When magnesium thioaluminate (MgAl2S4) [P-42m] is calculated with DFT (r2SCAN), the ΔE_f is -1.40 eV per atom.

We ran PET-OMAD-S (machine-learned potential) on Cl6 Li2 Rb1 Y1 [R-3] and found that its ΔE_f is -2.11 eV per atom.

We ran DFT-PBEsol on titanium orthosilicate (TiSiO4) [Cmmm] and found that its ΔE_f is -2.90 eV per atom.

We ran rev-vdW-DF2 on B2 Nb1 Ti2 [P4/mbm] and found that its ΔE_f is -0.58 eV per atom.

When C4 Mo2 Si1 Zr1 [P3m1] is calculated with DFT-PBEsol, the ΔE_f is 0.12 eV per atom.

When Al1 Au1 Ga2 Sb4 [C2/m] is calculated with hybrid DFT (HSE06), the ΔE_f is 0.05 eV per atom.

When Na1 Te2 Tl1 [P-4m2] is calculated with PBEsol+D3(BJ), the ΔE_f is -0.22 eV per atom.

Measurements on La1 Mg3 (Fm-3m) find a formation enthalpy of -51.7 kJ/mol, or -0.134 eV/atom (DO3). When La1 Mg3 [Fm-3m] is calculated with hybrid DFT (HSE06) (remark: doubtful: it includes the strain energy of another functional's geometry), the ΔE_f is -0.19 eV per atom.

When B2 In2 P3 Sb1 [R3m] is calculated with SCAN (remark: doubtful: it includes the strain energy of another functional's geometry), the ΔE_f is 0.08 eV per atom.

We ran DFT-PBEsol on As1 Ba4 Cl1 Se2 [P2/m] and found that its ΔE_f is -1.89 eV per atom.

When ZnGa2GeN4 [Pmm2] is calculated with DFT-PBEsol, the ΔE_f is -0.41 eV per atom.

We ran mBEEF on ZrNbIn [I4mm] and found that its ΔE_f is -0.11 eV per atom.